Ni7CuIn4 in P-6m2
functional: r2SCAN+rVV10
calculated energy band gap: 0.0 eV

ZnGeSe in P3m1, fixed HgGeSe cell
functional: rev-vdW-DF2
calculated energy band gap: 0.0 eV